We ran r²SCAN on KIrSe$_2$ (space group R$\bar{3}$m, no. 166) and found that its shear modulus of elasticity is 36 GPa and its tensile modulus is 91 GPa. We ran r²SCAN+U on Ba6YMn(BO3)6 (space group P-1) and found that its shear modulus of elasticity is 40 GPa and its tensile modulus is 104 GPa. We ran r²SCAN+U on TiV$_2$O$_6$ (space group Cm, no. 8) and found that its shear modulus of elasticity is 79 GPa and its tensile modulus is 202 GPa. We ran r²SCAN on ordered Mg$_{0.5}$Hg$_{0.5}$F$_2$ (space group P2$_1$/c, no. 14) and found that its shear modulus of elasticity is 31 GPa and its tensile modulus is 83 GPa. When HfZr$_2$O (space group Pnna, no. 52) is calculated with r²SCAN+rVV10, the shear modulus of elasticity is 80 GPa and the tensile modulus is 202 GPa. When YNiGe$_2$ (space group Cmcm, no. 63) is calculated with r²SCAN, the shear modulus of elasticity is 45 GPa and the tensile modulus is 119 GPa. We ran r²SCAN on Cu$_3$BSe$_4$ (space group I$\bar{4}$2m, no. 121) and found that its shear modulus of elasticity is 29 GPa and its tensile modulus is 78 GPa. We ran r²SCAN+rVV10 on Ti$_2$NbPd (space group P4/mmm, no. 123) and found that its shear modulus of elasticity is 55 GPa and its tensile modulus is 148 GPa. When In$_2$AlN$_3$ (space group Cmc2$_1$, no. 36) is calculated with r²SCAN+rVV10, the shear modulus of elasticity is 77 GPa and the tensile modulus is 199 GPa. We ran r²SCAN on ScRh$_3$Ge$_2$ (space group P6$_3$/mmc, no. 194) and found that its shear modulus of elasticity is 69 GPa and its tensile modulus is 184 GPa. We ran r²SCAN on ordered W$_{0.8}$Mo$_{0.2}$ (space group I4/m, no. 87) and found that its shear modulus of elasticity is 153 GPa and its tensile modulus is 395 GPa. We ran r²SCAN on CaPtGe3 (space group I4mm) and found that its shear modulus of elasticity is 28.1 GPa and its tensile modulus is 76.5 GPa.